Relaxed structures from a DFT study of Ti on Ga's site at the Ga core of the 90° Shockley partial in GaAs (F-43m)

They can include metastable forms and reference structures, such as a clean host or a free molecule. Learned potentials proposed many of the starting structures, and made any amorphous part.

The defect in the dipole's cell (As288Ga287Ti, charge -1, net moment 2 μB), relaxed in r2SCAN:
576
Lattice="19.6274 -19.6999 0.0151 21.968 19.6999 -0.0305 0 0 16.0337" pbc="T T T"
As 20.438 -16.826 0.023
Ga 22.726 -15.996 0.016
As 15.681 -13.532 0.017
As 22.627 -13.539 0.009
Ga 18.002 -12.711 0.016
As 10.981 -10.251 0.024
As 17.97 -10.25 0.01
Ga 20.289 -9.434 0.006
As 20.323 -6.975 0.005
Ga 22.64 -6.152 -0.001
Ga 29.507 -6.198 0.009
Ga 8.596 -6.117 0.018
Ga 15.702 -6.138 0
As 36.228 -3.784 -0.008
As 8.504 -3.661 0.018
As 22.761 -3.692 -0.005
As 29.564 -3.742 -0.003
Ga 3.814 -2.868 0.024
Ga 18.187 -2.865 -0.001
As 18.53 -0.42 -0.001
As 35.45 2.825 0.014
As 21.144 2.875 -0.005
Ga 23.476 3.709 -0.011
Ga 37.76 3.709 0
Ga 16.688 3.762 0.034
As 30.605 6.103 0.023
As 16.72 6.198 0.008
As 23.585 6.164 -0.003
Ga 19.011 7.001 0.001
Ga 25.916 6.975 -0.001
Ga 32.942 6.958 0.002
As 12.133 9.433 -0.005
As 19.027 9.447 0.005
As 25.949 9.437 -0.001
Ga 14.433 10.219 0.025
Ga 21.325 10.268 -0.002
Ga 28.275 10.26 0.009
As 21.283 12.72 -0.001
As 28.247 12.724 -0.004
Ga 16.689 13.477 -0.006
Ga 23.586 13.542 -0.005
As 23.478 15.996 -0.008
Ga 18.852 16.803 -0.009
As 3.465 -0.417 0.096
Ga 1.133 0.417 0.052
Ga 7.917 0.398 0.055
As 14.412 3.016 0.071
Ga 30.598 3.614 0.065
As 14.405 12.655 0.059
Ga 31.877 -3.012 0.186
Ga 13.896 0.624 0.278
As 32.437 -0.623 0.681
Ga 11.648 0.616 1.296
As 34.71 -0.608 1.766
Ga 12.179 -6.051 1.945
As 12.242 -3.57 1.852
As 28.771 -0.473 1.917
Ga 24.325 0.427 1.925
As 10.98 2.936 1.889
Ga 8.709 7.007 1.938
As 16.983 -16.818 2.026
Ga 19.287 -15.988 2.026
As 19.171 -13.534 2.017
As 26.049 -13.505 1.986
Ga 14.471 -12.746 2.022
Ga 21.476 -12.716 2.011
As 14.466 -10.262 2.012
As 21.439 -10.261 2.007
As 28.307 -10.261 1.984
Ga 30.612 -9.496 2.005
Ga 9.819 -9.389 2.032
Ga 16.8 -9.434 2.015
Ga 23.741 -9.435 2.004
As 30.602 -7.073 2.004
As 16.839 -6.965 2.018
As 23.767 -6.982 2.001
As 9.83 -6.897 2.018
Ga 19.175 -6.152 2.01
Ga 26.072 -6.174 1.994
As 5.029 -3.672 2.034
As 19.303 -3.691 2.013
As 26.162 -3.718 1.987
Ga 35.104 -3.025 2.011
Ga 21.639 -2.857 1.996
Ga 28.467 -2.93 1.995
Ga 14.685 -2.812 1.979
As 21.969 -0.408 1.981
Ga 17.506 0.415 2.033
Ga 39.27 0.427 1.998
As 4.245 2.871 2.002
As 17.752 2.871 2.029
As 24.64 2.873 1.982
Ga 34.156 3.568 2.012
Ga 20.045 3.706 2.015
Ga 27.016 3.666 1.989
Ga 6.498 3.755 1.957
Ga 13.223 3.824 2.017
As 27.092 6.137 1.997
As 34.102 6.072 1.999
As 13.273 6.245 2.006
As 20.135 6.162 2.007
Ga 29.44 6.944 2.033
Ga 15.578 6.991 2.012
Ga 22.442 6.991 2.005
As 15.583 9.426 2.024
As 22.476 9.448 2.006
As 29.465 9.432 2.012
Ga 17.871 10.25 2.011
Ga 24.79 10.272 2.004
As 17.828 12.696 2.013
As 24.763 12.732 2.002
Ga 20.115 13.527 2.003
Ga 27.082 13.568 2.005
As 20.002 15.979 1.997
Ga 22.282 16.816 1.992
As 21.96 19.273 2.001
Ga 32.89 -6.299 2.106
Ga 7.349 -2.793 2.066
As 15.218 -0.403 2.062
Ga 4.661 0.422 2.076
As 31.706 2.768 2.12
As 32.853 -3.872 2.213
As 7.042 -0.338 2.202
Ga 31.025 0.385 2.394
As 11.758 -0.36 3.626
Ga 11.193 -2.749 3.912
As 38.07 -0.43 3.939
Ga 27.648 0.396 3.892
Ga 35.68 0.404 3.933
Ga 9.858 3.801 3.917
As 9.849 6.232 3.938
As 20.44 -16.826 4.027
Ga 22.732 -15.998 4.023
As 15.675 -13.546 4.022
As 22.619 -13.547 4.015
Ga 17.997 -12.722 4.018
Ga 24.91 -12.724 4.006
As 10.983 -10.263 4.029
As 17.97 -10.262 4.014
As 24.863 -10.278 4.005
Ga 27.159 -9.481 3.993
Ga 13.305 -9.389 4.008
Ga 20.288 -9.443 4.01
As 20.324 -6.985 4.008
As 27.154 -7.048 3.999
As 13.324 -6.9 3.984
Ga 29.461 -6.331 4.006
Ga 22.637 -6.156 4.002
Ga 15.681 -6.112 4.021
Ga 8.675 -6.002 4.03
As 29.452 -3.919 3.985
As 36.22 -3.755 4.046
As 22.754 -3.699 3.996
As 15.779 -3.645 4.029
As 8.703 -3.495 4.032
Ga 3.784 -2.878 4.025
Ga 25.068 -2.877 3.987
Ga 18.161 -2.849 4.017
As 3.444 -0.423 4.022
As 25.344 -0.423 3.965
Ga 1.123 0.417 4.011
Ga 14.056 0.393 4.046
Ga 20.874 0.422 4.021
As 28.151 2.824 4.016
As 14.297 2.868 3.982
As 21.171 2.872 4.012
As 35.412 2.853 4.006
As 7.576 2.996 3.986
Ga 16.59 3.69 4.011
Ga 23.501 3.703 3.998
Ga 37.749 3.694 3.99
As 16.685 6.145 4.015
As 23.602 6.165 4.002
Ga 32.943 6.942 4.012
Ga 12.138 7.022 4.005
Ga 18.984 6.969 4.009
Ga 25.933 6.986 4.001
As 12.128 9.447 4.009
As 19.01 9.422 4.012
As 25.974 9.456 4.003
Ga 14.438 10.2 4.036
Ga 21.308 10.254 4.009
Ga 28.305 10.299 4.011
As 21.269 12.709 4.008
As 28.309 12.784 4.002
Ga 16.681 13.495 4.024
Ga 23.571 13.533 4.003
As 23.455 15.986 3.997
Ga 18.84 16.818 3.995
As 18.525 -0.406 4.076
Ga 30.573 3.614 4.116
As 30.596 6.1 4.064
As 14.418 12.625 4.072
Ga 31.666 -3.045 4.211
Ga 8.077 0.608 4.286
As 31.141 -0.64 4.685
Ga 10.313 0.6 5.322
As 28.856 -0.632 5.745
As 10.943 2.924 5.897
As 16.954 -16.827 6.03
Ga 19.266 -16.001 6.027
As 19.158 -13.544 6.026
As 26.044 -13.507 6.023
Ga 14.507 -12.707 6.027
Ga 21.466 -12.727 6.021
As 21.428 -10.27 6.018
As 28.306 -10.264 5.998
As 14.485 -10.238 6.009
Ga 30.606 -9.482 6.027
Ga 9.82 -9.396 6.034
Ga 16.816 -9.429 6.017
Ga 23.729 -9.448 6.008
As 30.595 -7.056 6.032
As 16.854 -6.969 6.008
As 23.749 -6.998 6.009
As 9.83 -6.904 6.03
Ga 19.186 -6.154 6.012
Ga 26.053 -6.208 6.004
Ga 12.176 -6.054 6.008
As 26.115 -3.761 5.999
As 5.001 -3.702 6.018
As 19.315 -3.698 6.008
As 12.23 -3.566 6.004
Ga 28.414 -3.034 5.971
Ga 21.65 -2.865 6.006
Ga 35.054 -2.919 6.035
Ga 7.306 -2.813 6.014
As 34.745 -0.461 5.983
As 21.986 -0.418 6.015
Ga 24.305 0.435 5.992
Ga 39.231 0.414 5.963
As 4.232 2.874 6.015
As 17.703 2.867 6.019
As 24.628 2.88 6.01
Ga 13.231 3.719 5.973
Ga 20.02 3.69 6.007
Ga 26.986 3.693 5.999
Ga 34.232 3.682 6.048
Ga 6.496 3.753 6.014
As 20.126 6.15 6.011
As 34.154 6.148 6.017
As 13.257 6.167 5.993
As 27.082 6.156 6.012
Ga 8.708 7 5.959
Ga 15.555 6.965 6.019
Ga 22.438 6.977 6.005
Ga 29.427 6.969 6.047
As 15.572 9.407 6.039
As 22.47 9.435 6.009
As 29.46 9.447 6.023
Ga 17.864 10.235 6.016
Ga 24.786 10.256 6.006
As 17.828 12.682 6.021
As 24.752 12.714 6.003
Ga 20.109 13.535 6.009
Ga 27.067 13.544 6
As 19.998 15.991 6.003
Ga 22.281 16.825 5.999
As 21.965 19.284 5.979
Ga 32.891 -6.284 6.082
As 32.848 -3.859 6.149
Ga 14.641 -2.784 6.055
As 6.753 -0.403 6.088
Ga 4.473 0.411 6.057
Ga 17.326 0.421 6.072
As 31.899 2.832 6.125
As 14.933 -0.335 6.195
Ga 32.466 0.433 6.409
As 10.2 -0.391 7.629
Ga 10.815 -2.778 7.911
As 25.501 -0.425 7.932
Ga 27.899 0.407 7.881
Ga 9.868 3.772 7.912
As 20.426 -16.83 8.033
Ga 22.714 -16.001 8.026
As 15.678 -13.537 8.035
As 22.62 -13.544 8.025
Ga 17.998 -12.715 8.034
Ga 24.902 -12.688 8.015
As 10.982 -10.257 8.042
As 17.968 -10.253 8.028
As 24.87 -10.246 8.015
Ga 27.173 -9.452 8.002
Ga 13.315 -9.419 8.018
Ga 20.287 -9.437 8.024
As 20.321 -6.978 8.023
As 27.181 -7.01 8.011
As 13.355 -6.946 7.991
Ga 22.638 -6.155 8.017
Ga 29.48 -6.226 8.03
Ga 8.596 -6.119 8.035
Ga 15.704 -6.146 8.015
As 29.515 -3.786 8.013
As 36.204 -3.761 8.028
As 8.504 -3.663 8.032
As 15.833 -3.692 8.007
As 22.759 -3.695 8.014
Ga 3.808 -2.87 8.034
Ga 18.19 -2.868 8.017
Ga 25.08 -2.867 8.004
As 18.533 -0.422 8.018
As 38.197 -0.432 7.996
Ga 1.107 0.411 8.043
Ga 20.854 0.422 7.999
Ga 35.868 0.356 8.004
As 28.192 2.849 7.977
As 35.439 2.816 8.032
As 7.627 2.877 7.993
As 21.143 2.872 8.017
As 14.365 2.994 7.99
Ga 23.476 3.706 8.011
Ga 37.746 3.701 8.019
Ga 16.643 3.755 8.021
As 30.605 6.101 8.045
As 9.842 6.205 7.958
As 16.711 6.19 8.024
As 23.585 6.161 8.015
Ga 12.139 6.986 7.994
Ga 19.004 6.996 8.016
Ga 25.917 6.973 8.018
Ga 32.944 6.951 8.026
As 12.132 9.415 8.002
As 19.021 9.443 8.021
As 25.949 9.434 8.016
Ga 14.427 10.218 8.041
Ga 21.319 10.267 8.013
Ga 28.275 10.258 8.028
As 21.278 12.72 8.011
As 28.247 12.722 8.013
Ga 16.673 13.498 8.017
Ga 23.581 13.542 8.008
As 23.472 15.996 8.001
Ga 18.833 16.809 8.009
As 3.446 -0.419 8.091
Ga 7.91 0.396 8.066
Ga 30.598 3.612 8.092
As 14.396 12.656 8.08
Ga 31.801 -3.009 8.178
Ga 13.888 0.613 8.283
As 32.285 -0.659 8.578
Ga 11.642 0.606 9.312
As 12.24 -3.573 9.866
As 34.675 -0.518 9.932
Ga 24.328 0.423 9.945
As 10.968 2.929 9.891
Ga 13.212 3.818 9.949
As 16.979 -16.823 10.042
Ga 19.28 -15.992 10.041
As 19.17 -13.537 10.034
As 26.047 -13.51 10.003
Ga 14.471 -12.75 10.041
Ga 21.474 -12.72 10.028
As 14.467 -10.265 10.03
As 21.437 -10.264 10.025
As 28.307 -10.26 10.002
Ga 30.616 -9.5 10.016
Ga 9.819 -9.391 10.049
Ga 16.801 -9.435 10.034
Ga 23.738 -9.438 10.023
As 30.607 -7.075 10.018
As 16.839 -6.966 10.037
As 23.763 -6.986 10.021
As 9.828 -6.899 10.035
Ga 19.175 -6.153 10.028
Ga 26.067 -6.18 10.014
Ga 12.178 -6.054 9.96
As 5.022 -3.675 10.046
As 19.303 -3.691 10.033
As 26.155 -3.724 10.011
Ga 21.641 -2.858 10.016
Ga 28.458 -2.936 10.015
Ga 35.103 -2.916 10.042
Ga 14.685 -2.823 9.989
As 28.751 -0.479 9.963
As 21.97 -0.41 10
Ga 17.496 0.412 10.048
Ga 39.282 0.42 10.008
As 4.229 2.868 10.014
As 17.71 2.872 10.03
As 24.641 2.87 10.002
Ga 34.172 3.552 10.044
Ga 6.481 3.748 9.968
Ga 20.016 3.702 10.023
Ga 27.017 3.663 10.008
As 27.093 6.135 10.015
As 34.105 6.062 10.022
As 13.271 6.237 10.017
As 20.128 6.157 10.021
Ga 8.706 7.009 9.961
Ga 15.573 6.991 10.028
Ga 22.437 6.987 10.019
As 15.579 9.427 10.04
As 22.472 9.445 10.019
As 29.465 9.428 10.032
Ga 17.868 10.252 10.025
Ga 24.787 10.27 10.019
As 17.826 12.699 10.024
As 24.759 12.73 10.015
Ga 20.112 13.53 10.017
Ga 27.077 13.565 10.02
As 20.002 15.979 10.007
Ga 22.282 16.815 10.004
As 21.97 19.272 10.009
Ga 32.886 -6.258 10.119
Ga 7.342 -2.802 10.078
As 15.214 -0.419 10.062
Ga 4.639 0.419 10.078
As 31.719 2.748 10.134
Ga 29.442 6.939 10.055
As 32.857 -3.83 10.202
As 7.016 -0.35 10.199
Ga 31.025 0.361 10.375
As 11.749 -0.365 11.639
Ga 11.189 -2.753 11.925
Ga 27.634 0.4 11.921
Ga 35.83 0.402 11.909
As 14.266 2.853 11.924
Ga 9.835 3.791 11.909
As 20.439 -16.826 12.044
Ga 22.731 -15.999 12.042
As 15.685 -13.539 12.04
As 22.62 -13.547 12.033
Ga 18.003 -12.717 12.037
Ga 24.911 -12.725 12.023
As 10.982 -10.264 12.046
As 17.973 -10.258 12.033
As 24.866 -10.278 12.023
Ga 27.162 -9.479 12.011
Ga 13.305 -9.389 12.025
Ga 20.291 -9.441 12.029
As 20.325 -6.983 12.027
As 27.158 -7.046 12.017
As 13.323 -6.899 12.001
Ga 29.466 -6.328 12.019
Ga 22.637 -6.155 12.022
Ga 15.679 -6.109 12.039
Ga 8.672 -6.002 12.045
As 29.464 -3.915 12.002
As 22.754 -3.7 12.018
As 36.236 -3.749 12.04
As 15.775 -3.643 12.048
As 8.698 -3.495 12.047
Ga 3.784 -2.88 12.04
Ga 25.069 -2.879 12.011
Ga 18.157 -2.847 12.033
As 3.45 -0.424 12.039
As 25.336 -0.425 11.992
As 38.185 -0.427 12.007
Ga 1.133 0.418 12.023
Ga 14.054 0.383 12.04
Ga 20.867 0.423 12.036
As 28.153 2.823 12.035
As 35.44 2.847 12.037
As 21.155 2.874 12.02
As 7.557 2.98 11.992
Ga 16.565 3.69 12.027
Ga 23.489 3.703 12.009
Ga 37.757 3.702 12.012
As 16.678 6.146 12.031
As 9.85 6.225 11.957
As 23.598 6.165 12.016
Ga 32.945 6.94 12.028
Ga 12.14 7.02 12.02
Ga 18.979 6.966 12.023
Ga 25.93 6.986 12.015
As 12.131 9.447 12.023
As 19.01 9.42 12.024
As 25.971 9.456 12.018
Ga 21.308 10.253 12.023
Ga 28.303 10.299 12.026
As 21.27 12.708 12.02
As 28.306 12.783 12.018
Ga 16.686 13.505 12.034
Ga 23.571 13.532 12.017
As 23.456 15.985 12.011
Ga 18.862 16.82 12.016
As 18.518 -0.403 12.092
Ga 30.585 3.592 12.128
As 30.602 6.086 12.083
Ga 14.439 10.211 12.051
As 14.419 12.641 12.079
Ga 31.681 -3.037 12.213
Ga 8.04 0.583 12.279
As 31.177 -0.634 12.723
Ga 10.263 0.558 13.318
As 28.874 -0.618 13.761
As 34.831 -0.463 13.945
As 10.901 2.868 13.877
Ga 19.277 -15.996 14.05
As 19.166 -13.539 14.044
As 26.048 -13.508 14.039
Ga 14.511 -12.703 14.041
Ga 21.473 -12.723 14.039
As 21.433 -10.266 14.035
As 28.312 -10.26 14.015
As 14.486 -10.234 14.026
Ga 30.613 -9.478 14.044
Ga 9.819 -9.393 14.048
Ga 16.816 -9.424 14.034
Ga 23.735 -9.443 14.025
As 16.853 -6.965 14.028
As 23.756 -6.993 14.027
As 30.607 -7.048 14.046
As 9.828 -6.901 14.046
Ga 19.185 -6.151 14.03
Ga 26.062 -6.201 14.022
Ga 12.174 -6.05 14.024
As 26.132 -3.754 14.02
As 5 -3.702 14.036
As 19.312 -3.696 14.024
As 12.227 -3.563 14.02
Ga 28.434 -3.018 13.986
Ga 21.646 -2.863 14.023
Ga 35.09 -2.926 14.031
Ga 7.305 -2.814 14.033
As 21.976 -0.416 14.032
Ga 24.292 0.438 14.01
Ga 39.318 0.424 13.996
As 4.237 2.875 14.035
As 17.692 2.871 14.035
As 24.623 2.883 14.021
Ti 13.23 3.684 14.026
Ga 20.011 3.691 14.02
Ga 26.982 3.698 14.009
Ga 6.504 3.75 14.031
As 13.27 6.196 14.022
As 20.124 6.151 14.026
As 27.08 6.159 14.027
As 34.157 6.153 14.034
Ga 8.713 7 13.976
Ga 15.563 6.99 14.037
Ga 22.436 6.977 14.02
As 22.47 9.435 14.025
As 29.459 9.447 14.037
Ga 17.877 10.241 14.03
Ga 24.785 10.256 14.022
As 17.841 12.683 14.027
As 24.751 12.715 14.02
Ga 20.122 13.533 14.027
Ga 27.066 13.545 14.016
As 20.016 15.985 14.021
Ga 22.297 16.824 14.021
As 22.025 19.286 14.019
As 16.971 -16.823 14.052
Ga 32.902 -6.274 14.097
Ga 14.638 -2.773 14.073
As 6.747 -0.404 14.115
Ga 4.469 0.411 14.081
Ga 17.32 0.426 14.088
Ga 34.251 3.689 14.055
Ga 29.427 6.967 14.057
As 15.584 9.426 14.053
As 32.873 -3.842 14.159
As 14.927 -0.32 14.208
As 31.921 2.816 14.15
Ga 32.586 0.43 14.419
As 10.206 -0.391 15.648
Ga 10.815 -2.777 15.931
As 25.495 -0.42 15.944
Ga 27.891 0.415 15.884
Ga 35.934 0.383 15.926
Ga 9.89 3.772 15.928
Ga 24.909 -12.681 16.031
As 24.881 -10.237 16.03
Ga 13.315 -9.415 16.034
Ga 27.185 -9.437 16.018
As 27.203 -6.99 16.027
As 13.354 -6.942 16.008
As 15.829 -3.682 16.026
Ga 25.081 -2.863 16.016
As 38.239 -0.433 16.007
Ga 20.85 0.426 16.016
As 7.642 2.881 16.013
As 28.19 2.855 15.988
As 9.853 6.207 15.971
Ga 12.146 7.008 16.015
